Compound; System; Theory; Remark; Segregation energy from a substitutional site in bulk Al3Sc (negative if bound) [eV]
Mg substituting for Sc at the Σ5 (310)[001] symmetric tilt grain boundary in L12 Al3Sc; substituting on the most open Sc site, one solute atom per 1.06 nm²; r2SCAN meta-GGA; not checked against measurements; -0.51